Calculated properties

Formula & Symmetry & Method & Degree of spin polarisation at the Fermi energy [%] \\
\hline
NiSrBaO4 & I4mm & r²SCAN+U & 100 \\